Relaxed structures from a DFT study of these cases:
- an O vacancy with added S near the interface of amorphous Al2O3 on β-Ga2O3(-201)
- an O vacancy near the interface of amorphous Al2O3 on β-Ga2O3(-201)

They can include metastable forms and reference structures, such as a clean host or a free molecule. Learned potentials proposed many of the starting structures, and made any amorphous part.

A periodic cell (Al48Ga60O161S, charge +1, net moment 1 μB), relaxed in r2SCAN:
270
Lattice="10.5862 0 0 0.3246 10.5813 0 0 0 25.3893" pbc="T T T"
Al 0.458 9.926 0.03
Ga 5.974 8.668 0.132
Ga 3.682 6.648 0.224
Ga 9.878 2.243 0.346
Ga 7.823 0.133 0.416
Ga 1.687 4.228 0.444
O 3.375 4.849 0.827
O 5.45 6.932 0.795
O 7.602 9.069 1.048
O 0.98 2.665 1.09
O 0.396 5.509 1.072
O 4.765 9.945 1.106
O 9.588 0.459 1.179
O 3.88 1.905 1.241
O 6.201 4.013 1.164
O 8.388 6.127 1.159
O 6.652 1.425 1.268
O 2.611 7.684 1.285
O 10.487 8.483 1.308
O 1.847 10.423 1.314
O 8.804 3.377 1.398
Ga 6.458 5.871 2.024
Ga 4.34 3.753 2.085
Ga 2.078 1.593 2.227
Ga 1.038 7.178 2.239
Ga 8.692 8.014 2.183
Ga 3.212 9.27 2.162
Ga 5.068 0.784 2.418
Ga 7.268 2.888 2.48
Ga 9.381 4.938 2.467
Ga 10.841 10.105 2.627
O 4.938 5.299 3.136
O 2.763 3.2 3.168
O 7.124 7.348 3.163
O 3.315 0.377 3.296
O 5.503 2.517 3.333
O 9.893 6.708 3.254
O 7.666 4.63 3.352
O 2.066 6.026 3.428
O 4.283 8.185 3.419
O 1.488 8.825 3.404
O 0.63 1.067 3.49
O 9.262 9.436 3.46
O 6.452 10.251 3.515
O 8.324 1.761 3.601
O 10.515 3.924 3.568
Ga 3.779 6.49 3.945
Ga 5.986 8.528 4.005
Ga 7.795 0.094 4.146
Ga 10.01 2.257 4.142
Ga 1.655 4.351 4.06
Ga 3.184 0.525 5.146
Ga 9.745 6.886 5.118
Ga 5.37 2.65 5.184
Ga 7.552 4.772 5.194
Ga 1.372 8.957 5.238
O 4.881 0.966 5.723
O 9.252 5.216 5.73
O 0.834 7.287 5.745
O 7.062 3.091 5.754
O 3.052 9.442 5.759
O 4.213 3.843 5.931
O 1.48 4.489 5.928
O 6.401 5.966 5.935
O 3.653 6.61 5.858
O 8.601 8.061 5.94
O 5.852 8.716 5.893
O 7.681 0.265 5.99
O 2.051 1.717 5.957
O 9.864 2.393 5.992
O 10.787 10.172 5.974
Ga 4.839 5.388 6.918
Ga 1.891 6.237 6.94
Ga 7.043 7.498 6.936
Ga 4.088 8.357 6.927
Ga 0.497 1.136 6.973
Ga 8.1 2.028 6.997
Ga 2.667 3.253 6.955
Ga 10.284 4.145 6.97
Ga 9.227 9.595 6.967
Ga 6.245 10.486 6.959
O 9.312 0.782 7.998
O 6.543 1.445 8.005
O 0.91 2.902 7.988
O 8.728 3.571 8.008
O 3.092 5.024 7.969
O 0.345 5.659 8.005
O 5.266 7.131 7.957
O 2.522 7.778 7.964
O 7.452 9.238 7.976
O 4.711 9.89 7.987
O 1.524 0.079 8.231
O 3.697 2.196 8.203
O 5.869 4.332 8.2
O 8.07 6.443 8.205
O 10.261 8.544 8.214
Ga 7.563 4.771 8.75
Ga 3.23 0.508 8.756
Ga 5.384 2.649 8.752
Ga 9.771 6.863 8.757
Ga 1.376 8.966 8.765
Ga 9.196 0.905 9.843
Ga 0.788 3.041 9.835
Ga 2.953 5.163 9.821
Ga 5.14 7.283 9.806
Ga 7.334 9.383 9.824
O 0.28 1.383 10.443
O 2.473 3.491 10.416
O 4.638 5.616 10.408
O 6.83 7.71 10.4
O 9.015 9.82 10.424
O 3.1 0.652 10.627
O 8.043 2.107 10.633
O 5.258 2.774 10.618
O 10.208 4.229 10.624
O 7.459 4.901 10.628
O 1.814 6.349 10.65
O 9.664 7.016 10.627
O 3.983 8.455 10.609
O 1.241 9.108 10.633
O 6.169 10.58 10.598
Ga 1.341 0.29 11.632
Ga 6.462 1.526 11.604
Ga 8.648 3.664 11.589
Ga 5.664 4.551 11.612
Ga 0.257 5.768 11.633
Ga 7.867 6.661 11.63
Ga 4.626 9.989 11.612
Ga 3.51 2.416 11.653
Ga 2.442 7.881 11.651
Ga 10.078 8.753 11.655
O 6.837 3.291 12.637
O 10.683 10.321 12.629
O 4.704 1.172 12.712
O 1.954 1.829 12.652
O 4.139 3.953 12.683
O 9.118 5.498 12.684
O 6.321 6.059 12.674
O 8.523 8.169 12.668
O 2.867 9.615 12.67
O 0.692 7.57 12.783
O 5.674 8.918 12.818
O 7.495 0.476 12.85
O 1.265 4.689 12.861
O 3.45 6.841 12.937
O 9.629 2.672 12.951
Ga 9.194 0.914 13.38
Ga 0.814 3.018 13.445
Ga 5.156 7.268 13.434
Ga 7.358 9.361 13.404
Ga 2.949 5.149 13.452
Al 6.464 3.381 14.353
Al 9.172 5.887 14.425
Al 2.817 9.698 14.438
Al 4.634 1.161 14.512
Al 0.652 7.686 14.597
O 6.23 1.758 15.004
S 8.542 3.852 15.027
O 4.455 10.122 14.952
O 0.2 6.049 15.102
O 1.321 0.19 15.172
O 9.118 0.928 15.223
O 5.515 4.608 15.198
O 2.242 8.202 15.18
O 7.259 9.522 15.246
O 0.784 2.828 15.278
O 2.803 5.007 15.257
O 7.97 6.83 15.273
O 5.312 7.394 15.285
O 3.543 2.293 15.368
O 10.022 8.738 15.383
Al 6.425 6.128 15.911
Al 1.936 1.641 16.016
Al 7.319 0.655 16.108
Al 4.01 3.91 16.135
Al 5.572 9.046 16.163
Al 10.534 10.287 16.194
Al 9.815 2.559 16.407
Al 1.363 5.144 16.472
Al 8.473 8.325 16.45
Al 2.398 8.254 16.992
O 5.676 0.11 17.075
O 8.031 2.164 17.147
O 0.154 1.256 17.2
O 10.54 4.106 17.247
O 8.742 10.136 17.229
O 7.049 5.192 17.269
O 6.738 8.033 17.328
O 3.99 9.02 17.279
O 1.53 6.745 17.358
O 2.686 4.176 17.455
O 1.074 9.376 17.474
O 2.649 0.981 17.562
O 5.133 3.535 17.674
O 9.332 7.18 17.686
Al 4.142 0.105 17.954
Al 6.995 3.359 18.112
Al 1.15 0.325 18.325
Al 8.24 5.925 18.342
Al 0.35 7.425 18.694
Al 7.806 0.521 18.818
Al 3.847 4.103 18.755
Al 10.226 4.098 18.981
O 8.467 4.235 18.984
Al 6.626 8.243 19.117
O 6.621 1.887 19.183
O 10.701 5.746 19.568
O 2.115 7.88 19.63
O 4.383 0.418 19.694
O 4.201 5.553 19.675
O 7.479 6.764 19.697
O 4.93 8.322 19.729
O 7.554 9.605 19.69
O 9.157 0.666 19.888
O 0.472 2.853 19.886
O 10.309 8.57 19.927
O 1.194 0.133 19.993
O 3.496 2.916 20.011
Al 3.617 7.157 20.142
Al 5.221 2.043 20.306
Al 1.951 3.051 20.843
Al 4.418 9.69 20.825
Al 10.538 1.25 20.916
Al 1.232 9.065 20.891
Al 9.06 9.587 20.87
O 5.823 3.699 20.978
Al 0.335 5.816 21.32
Al 5.043 5.279 21.358
Al 7.994 6.472 21.384
O 1.676 4.652 21.676
O 9.25 5.217 21.831
O 4.094 6.838 21.823
O 2.923 9.393 21.792
O 8.644 8.011 21.916
O 10.602 10.217 21.931
O 5.401 1.455 21.997
O 1.582 1.802 21.97
O 0.913 7.325 22.008
O 6.419 6.225 22.074
O 5.557 9.295 22.1
O 9.499 2.19 22.238
O 8.147 10.53 22.314
Al 6.169 0.049 22.761
Al 5.616 3.116 22.781
O 4.298 4.387 22.776
Al 5.494 7.622 22.843
Al 8.898 3.716 22.902
Al 9.26 0.63 23.221
Al 2.658 4.745 23.183
O 7.201 3.693 23.499
Al 3.11 9.393 23.582
Al 1.744 1.702 23.695
Al 0.985 7.358 23.747
Al 8.629 8.271 23.671
O 6.925 7.94 24.003
O 3.064 0.515 24.114
O 2.066 3.392 24.159
O 2.197 6.119 24.22
O 9.869 7.022 24.234
O 4.276 8.141 24.204
O 1.528 8.939 24.273
O 0.239 1.011 24.365
O 5.282 2.404 24.423
O 9.764 4.131 24.409
O 9.41 9.709 24.405
O 6.213 10.482 24.516
O 8.261 1.655 24.676
Al 4.498 0.959 25.156
Al 6.831 2.873 25.159
Al 9.581 5.643 25.294

A periodic cell (Al48Ga60O161S, charge +2), relaxed in r2SCAN:
270
Lattice="10.5862 0 0 0.3246 10.5813 0 0 0 25.3893" pbc="T T T"
Al 0.471 9.917 0.043
Ga 5.973 8.662 0.142
Ga 3.688 6.627 0.238
Ga 7.835 0.126 0.429
Ga 9.889 2.231 0.363
Ga 1.698 4.207 0.462
O 3.387 4.827 0.832
O 5.455 6.918 0.791
O 7.616 9.053 1.037
O 0.99 2.645 1.1
O 0.408 5.489 1.083
O 4.77 9.931 1.104
O 9.598 0.45 1.186
O 3.891 1.89 1.24
O 6.211 3.996 1.161
O 8.393 6.109 1.169
O 6.659 1.415 1.258
O 2.611 7.667 1.286
O 10.492 8.468 1.315
O 1.854 10.405 1.318
O 8.816 3.367 1.403
Ga 6.464 5.854 2.022
Ga 4.348 3.731 2.092
Ga 2.083 1.571 2.237
Ga 1.042 7.157 2.247
Ga 8.696 7.996 2.19
Ga 3.217 9.249 2.165
Ga 5.072 0.766 2.417
Ga 7.276 2.872 2.481
Ga 9.386 4.919 2.485
Ga 10.845 10.081 2.637
O 4.947 5.279 3.134
O 2.77 3.177 3.174
O 7.127 7.33 3.159
O 3.319 0.354 3.294
O 5.511 2.495 3.331
O 9.898 6.684 3.265
O 7.672 4.606 3.36
O 2.072 6.002 3.433
O 4.287 8.162 3.417
O 1.492 8.798 3.409
O 0.635 1.041 3.5
O 9.264 9.414 3.463
O 6.457 10.229 3.508
O 8.328 1.739 3.6
O 10.52 3.899 3.58
Ga 3.787 6.466 3.945
Ga 5.99 8.507 4.002
Ga 7.797 0.072 4.148
Ga 10.013 2.231 4.149
Ga 1.661 4.327 4.066
Ga 3.184 0.489 5.144
Ga 9.752 6.843 5.129
Ga 5.377 2.613 5.183
Ga 7.561 4.731 5.203
Ga 1.379 8.913 5.242
O 4.881 0.93 5.719
O 9.259 5.176 5.748
O 7.067 3.052 5.763
O 0.839 7.245 5.76
O 3.057 9.405 5.757
O 4.22 3.803 5.934
O 1.483 4.454 5.938
O 6.413 5.926 5.944
O 3.662 6.574 5.858
O 5.861 8.679 5.89
O 7.685 0.223 5.991
O 2.049 1.676 5.961
O 9.864 2.35 6.002
O 8.607 8.015 5.95
O 10.79 10.113 5.993
Ga 2.67 3.212 6.948
Ga 4.848 5.349 6.913
Ga 1.894 6.195 6.948
Ga 7.05 7.455 6.94
Ga 4.094 8.316 6.917
Ga 6.248 10.444 6.947
Ga 0.497 1.089 6.973
Ga 8.102 1.984 7.001
Ga 10.286 4.102 6.983
Ga 9.228 9.54 6.977
O 9.309 0.723 7.997
O 6.541 1.4 7.998
O 0.909 2.858 7.994
O 8.732 3.527 8.03
O 3.104 4.984 7.967
O 0.353 5.609 8.038
O 5.272 7.092 7.952
O 2.531 7.732 7.966
O 7.456 9.195 7.977
O 4.717 9.848 7.981
O 1.521 0.023 8.225
O 3.69 2.16 8.202
O 5.873 4.299 8.213
O 8.069 6.403 8.236
O 10.243 8.473 8.264
Ga 3.228 0.463 8.734
Ga 5.384 2.607 8.733
Ga 7.565 4.728 8.77
Ga 9.767 6.788 8.808
Ga 1.373 8.912 8.756
Ga 9.196 0.841 9.835
Ga 0.783 2.999 9.836
Ga 2.978 5.117 9.809
Ga 5.136 7.252 9.791
Ga 7.332 9.347 9.817
O 0.289 1.318 10.412
O 2.459 3.468 10.432
O 4.649 5.589 10.42
O 6.817 7.68 10.408
O 9.017 9.756 10.443
O 3.095 0.616 10.605
O 8.023 2.056 10.574
O 5.248 2.746 10.598
O 1.849 6.318 10.646
O 3.989 8.431 10.594
O 1.225 9.04 10.631
O 6.171 10.547 10.584
O 10.235 4.207 10.669
O 7.487 4.881 10.666
O 9.624 6.863 10.735
Ga 1.336 0.248 11.61
Ga 6.455 1.494 11.587
Ga 3.517 2.378 11.626
Ga 8.666 3.552 11.574
Ga 5.673 4.498 11.603
Ga 0.354 5.721 11.649
Ga 2.463 7.865 11.632
Ga 4.626 9.972 11.589
Ga 7.798 6.633 11.659
Ga 10.065 8.675 11.663
O 1.984 1.78 12.648
O 6.832 3.218 12.598
O 2.858 9.592 12.642
O 4.709 1.143 12.677
O 4.144 3.924 12.672
O 6.305 6.022 12.708
O 8.495 8.098 12.683
O 10.715 10.197 12.67
O 7.512 0.43 12.817
O 9.746 2.473 12.756
O 0.652 7.474 12.778
O 5.664 8.902 12.81
O 1.28 4.687 12.924
O 3.447 6.846 12.947
O 8.997 5.003 12.995
Ga 9.217 0.837 13.33
Ga 0.81 2.977 13.382
Ga 2.988 5.136 13.432
Ga 5.147 7.267 13.446
Ga 7.347 9.339 13.375
Al 6.617 3.446 14.331
Al 2.779 9.763 14.396
Al 4.641 1.207 14.472
S 8.682 4.371 14.501
Al 0.532 7.728 14.56
O 6.246 1.825 14.917
O 4.425 10.164 14.905
O 1.327 0.304 15.153
O 9.151 1.025 15.176
O 0.799 2.932 15.239
O 5.625 4.618 15.209
O 2.139 8.3 15.154
O 7.233 9.618 15.221
O 2.975 5.11 15.257
O 0.36 6.148 15.321
O 5.402 7.434 15.294
O 3.57 2.354 15.353
O 9.98 8.853 15.434
O 8.101 6.962 15.532
Al 6.525 6.139 15.842
Al 1.949 1.759 16.006
Al 7.26 0.826 16.087
Al 4.11 3.941 16.108
Al 10.613 10.418 16.131
Al 9.767 2.655 16.168
Al 9.43 5.895 16.164
Al 5.528 9.138 16.155
Al 1.601 5.321 16.44
Al 8.326 8.595 16.374
O 7.992 2.545 16.776
O 5.59 0.264 16.978
Al 2.358 8.405 16.954
O 10.311 4.357 17.103
O 0.101 1.431 17.165
O 8.627 10.344 17.247
O 7.139 5.279 17.28
O 3.961 9.124 17.255
O 2.672 4.199 17.433
O 1.666 6.843 17.45
O 6.744 8.252 17.401
O 1.071 9.547 17.443
O 2.609 1.11 17.572
O 5.152 3.631 17.665
O 9.433 6.917 17.715
Al 4.099 0.21 17.924
Al 7.019 3.438 18.026
Al 1.083 0.493 18.331
Al 8.167 5.931 18.541
Al 3.841 4.151 18.747
Al 0.473 7.351 18.825
Al 7.802 0.484 18.898
Al 10.217 4.106 18.924
O 6.688 1.918 19.053
O 8.454 4.237 19.052
Al 6.578 8.321 19.171
O 0.199 5.683 19.606
O 4.423 0.461 19.663
O 4.198 5.589 19.676
O 2.091 7.887 19.713
O 4.882 8.372 19.733
O 0.511 2.853 19.79
O 7.444 6.854 19.79
O 7.548 9.629 19.779
O 9.187 0.67 19.894
O 10.293 8.546 19.922
O 1.197 0.15 19.979
O 3.515 2.939 19.977
Al 3.613 7.185 20.179
Al 5.279 2.077 20.257
Al 1.966 3.056 20.812
Al 4.413 9.753 20.831
Al 10.554 1.253 20.937
O 5.849 3.716 20.938
Al 1.234 9.095 20.905
Al 9.077 9.575 20.93
Al 5.047 5.285 21.363
Al 0.346 5.776 21.37
Al 7.992 6.499 21.479
O 1.687 4.623 21.693
O 9.243 5.223 21.845
O 4.102 6.842 21.84
O 2.925 9.424 21.797
O 5.448 1.461 21.945
O 1.579 1.815 21.948
O 10.619 10.211 21.934
O 0.902 7.299 22.033
O 8.667 8.027 21.975
O 6.412 6.218 22.118
O 5.565 9.306 22.087
O 9.519 2.193 22.232
O 8.168 10.555 22.322
O 4.303 4.36 22.747
Al 6.184 0.054 22.76
Al 5.631 3.107 22.764
Al 8.903 3.708 22.912
Al 5.488 7.637 22.861
Al 9.269 0.641 23.247
Al 2.674 4.724 23.198
O 7.206 3.682 23.489
Al 3.112 9.394 23.593
Al 1.748 1.7 23.684
Al 8.641 8.262 23.737
Al 0.994 7.343 23.771
O 6.927 7.943 24.011
O 3.068 0.519 24.104
O 2.077 3.377 24.169
O 2.219 6.107 24.225
O 4.281 8.152 24.208
O 9.878 7.01 24.266
O 1.532 8.932 24.277
O 0.248 1.007 24.361
O 5.288 2.391 24.4
O 9.774 4.123 24.409
O 9.424 9.712 24.416
O 6.216 10.48 24.509
O 8.275 1.651 24.676
Al 4.503 0.953 25.152
Al 6.83 2.86 25.156
Al 9.59 5.62 25.315

A periodic cell (Al48Ga60O161S, charge +2), relaxed in r2SCAN:
270
Lattice="10.5862 0 0 0.3246 10.5813 0 0 0 25.3893" pbc="T T T"
Al 0.462 9.919 0.032
Ga 5.977 8.663 0.132
Ga 3.686 6.645 0.225
Ga 9.881 2.242 0.346
Ga 7.827 0.129 0.421
Ga 1.69 4.226 0.439
O 3.376 4.847 0.829
O 5.45 6.932 0.802
O 0.981 2.666 1.092
O 0.397 5.505 1.074
O 7.601 9.068 1.053
O 4.765 9.943 1.106
O 9.589 0.459 1.183
O 3.88 1.903 1.237
O 6.202 4.009 1.157
O 8.388 6.124 1.157
O 6.653 1.422 1.265
O 2.612 7.681 1.286
O 10.487 8.482 1.31
O 1.848 10.422 1.316
O 8.809 3.375 1.401
Ga 6.462 5.869 2.02
Ga 4.341 3.751 2.08
Ga 2.078 1.594 2.225
Ga 1.036 7.177 2.233
Ga 8.693 8.013 2.182
Ga 3.212 9.27 2.156
Ga 5.068 0.786 2.412
Ga 7.268 2.889 2.471
Ga 9.383 4.937 2.463
Ga 10.842 10.107 2.627
O 4.94 5.298 3.137
O 2.765 3.199 3.172
O 7.126 7.348 3.168
O 3.315 0.381 3.295
O 5.503 2.521 3.328
O 7.664 4.633 3.344
O 9.891 6.709 3.252
O 2.06 6.031 3.433
O 4.278 8.192 3.422
O 1.486 8.826 3.405
O 0.631 1.069 3.497
O 9.263 9.438 3.465
O 6.447 10.26 3.519
O 8.318 1.77 3.608
O 10.509 3.931 3.577
Ga 3.777 6.494 3.929
Ga 5.984 8.533 3.992
Ga 7.794 0.099 4.14
Ga 10.007 2.26 4.137
Ga 1.653 4.352 4.053
Ga 3.177 0.537 5.137
Ga 9.735 6.898 5.108
Ga 5.362 2.664 5.171
Ga 7.543 4.786 5.178
Ga 1.365 8.967 5.232
O 4.868 0.987 5.733
O 9.236 5.234 5.739
O 7.048 3.112 5.764
O 0.817 7.304 5.758
O 3.036 9.463 5.773
O 4.2 3.853 5.922
O 1.466 4.499 5.927
O 6.394 5.978 5.93
O 3.64 6.625 5.851
O 8.595 8.078 5.932
O 5.842 8.734 5.886
O 7.676 0.284 5.988
O 2.044 1.725 5.962
O 9.855 2.406 5.994
O 10.784 10.183 5.98
Ga 2.658 3.266 6.942
Ga 4.822 5.405 6.893
Ga 1.88 6.248 6.93
Ga 7.031 7.52 6.913
Ga 4.081 8.369 6.914
Ga 6.239 10.503 6.948
Ga 0.491 1.148 6.966
Ga 8.094 2.042 6.987
Ga 10.275 4.157 6.96
Ga 9.219 9.609 6.954
O 5.256 7.147 7.945
O 9.306 0.801 8.001
O 6.544 1.458 8.019
O 0.898 2.914 7.99
O 8.719 3.585 8.022
O 3.077 5.036 7.96
O 0.337 5.663 8.02
O 2.518 7.785 7.971
O 7.447 9.26 7.966
O 4.709 9.901 7.993
O 3.679 2.216 8.21
O 5.837 4.355 8.188
O 8.055 6.48 8.193
O 10.247 8.569 8.221
O 1.507 0.102 8.254
Ga 3.224 0.52 8.742
Ga 5.371 2.666 8.73
Ga 7.534 4.806 8.685
Ga 9.761 6.883 8.735
Ga 1.37 8.977 8.752
Ga 9.206 0.912 9.836
Ga 0.792 3.045 9.826
Ga 2.936 5.185 9.801
Ga 5.122 7.311 9.784
Ga 7.325 9.411 9.803
O 2.463 3.518 10.424
O 4.611 5.651 10.4
O 6.809 7.746 10.39
O 9.001 9.841 10.433
O 0.268 1.41 10.479
O 5.842 0.022 10.602
O 3.095 0.675 10.628
O 5.261 2.795 10.607
O 7.421 4.946 10.575
O 9.652 7.024 10.616
O 3.971 8.479 10.607
O 1.227 9.121 10.634
O 8.094 2.107 10.713
O 10.219 4.196 10.696
O 1.804 6.361 10.663
Ga 8.577 3.753 11.506
Ga 1.352 0.293 11.609
Ga 6.452 1.543 11.595
Ga 3.513 2.434 11.631
Ga 5.632 4.584 11.59
Ga 0.251 5.789 11.63
Ga 7.844 6.707 11.605
Ga 2.438 7.899 11.648
Ga 10.07 8.759 11.636
Ga 4.623 10.004 11.606
O 1.93 1.848 12.643
O 6.83 3.323 12.608
O 9.092 5.512 12.648
O 6.312 6.078 12.647
O 10.681 10.361 12.615
O 4.695 1.194 12.709
O 4.13 3.971 12.675
O 8.517 8.191 12.662
O 2.853 9.634 12.67
O 0.671 7.585 12.79
O 5.667 8.933 12.816
O 7.479 0.492 12.864
O 1.262 4.718 12.887
O 3.447 6.872 12.943
O 9.48 2.866 13.283
Ga 9.171 0.841 13.422
Ga 5.161 7.28 13.435
Ga 7.344 9.364 13.413
Ga 0.929 3.056 13.521
Ga 2.965 5.184 13.456
Al 6.483 3.351 14.33
Al 9.193 5.844 14.395
Al 2.81 9.694 14.441
Al 4.634 1.147 14.511
Al 0.642 7.678 14.613
S 8.763 3.602 14.672
O 4.454 10.108 14.943
O 6.238 1.74 14.986
O 0.204 6.027 15.092
O 1.321 0.201 15.174
O 9.116 0.879 15.233
O 5.583 4.577 15.196
O 2.231 8.203 15.188
O 0.826 2.846 15.323
O 2.837 5.004 15.26
O 7.99 6.733 15.267
O 5.33 7.376 15.284
O 7.273 9.494 15.256
O 3.55 2.281 15.369
O 10.014 8.729 15.408
Al 6.436 6.112 15.932
Al 1.955 1.627 16.049
Al 7.309 0.662 16.135
Al 4.033 3.891 16.141
Al 5.573 9.032 16.165
Al 10.547 10.28 16.214
Al 9.815 2.587 16.469
Al 1.378 5.132 16.485
Al 8.476 8.312 16.47
O 8.035 2.277 17.036
Al 2.398 8.248 17.008
O 5.667 0.104 17.057
O 0.154 1.26 17.212
O 10.51 4.127 17.25
O 7.074 5.173 17.275
O 6.746 8.012 17.328
O 3.996 9.007 17.273
O 8.72 10.166 17.261
O 2.681 4.148 17.449
O 1.526 6.735 17.353
O 1.078 9.384 17.476
O 2.653 0.966 17.58
O 5.133 3.534 17.666
O 9.334 7.175 17.695
Al 4.147 0.085 17.962
Al 7.01 3.371 18.098
Al 1.147 0.325 18.347
Al 8.256 5.906 18.356
Al 0.357 7.406 18.712
Al 3.844 4.087 18.757
Al 7.8 0.458 18.877
Al 10.229 4.089 19.004
O 8.475 4.218 19.006
O 6.645 1.861 19.137
Al 6.624 8.205 19.13
O 10.708 5.734 19.576
O 2.118 7.867 19.615
O 4.406 0.399 19.692
O 4.199 5.54 19.667
O 7.485 6.737 19.706
O 4.928 8.304 19.724
O 7.553 9.559 19.721
O 9.165 0.639 19.907
O 0.486 2.832 19.877
O 10.316 8.554 19.936
O 1.202 0.115 20.008
O 3.504 2.891 20.003
Al 3.615 7.141 20.146
Al 5.245 2.027 20.291
Al 1.962 3.032 20.845
Al 4.429 9.673 20.829
Al 10.547 1.23 20.936
Al 1.241 9.047 20.904
Al 9.075 9.552 20.904
O 5.836 3.682 20.952
Al 5.051 5.261 21.349
Al 0.344 5.801 21.333
Al 8 6.448 21.397
O 1.685 4.635 21.672
O 9.261 5.197 21.835
O 4.099 6.817 21.822
O 2.933 9.373 21.79
O 8.656 7.985 21.93
O 10.612 10.194 21.946
O 5.427 1.438 21.98
O 1.584 1.787 21.973
O 0.928 7.313 22.009
O 6.422 6.206 22.077
O 5.567 9.274 22.1
O 9.505 2.171 22.241
O 8.157 10.507 22.322
Al 6.177 0.03 22.764
Al 5.625 3.097 22.769
O 4.303 4.359 22.755
Al 5.499 7.603 22.848
Al 8.905 3.698 22.906
Al 9.263 0.616 23.234
Al 2.67 4.731 23.181
O 7.204 3.68 23.49
Al 3.114 9.38 23.584
Al 1.748 1.691 23.7
Al 8.634 8.256 23.685
Al 0.992 7.347 23.752
O 6.929 7.925 24.008
O 3.067 0.503 24.111
O 2.074 3.381 24.159
O 2.202 6.104 24.219
O 9.878 7.009 24.236
O 4.279 8.127 24.204
O 1.532 8.929 24.276
O 0.242 1.002 24.369
O 5.284 2.39 24.411
O 9.768 4.115 24.413
O 9.413 9.698 24.414
O 6.214 10.47 24.516
O 8.263 1.647 24.675
Al 4.499 0.95 25.153
Al 6.828 2.864 25.152
Al 9.582 5.631 25.295
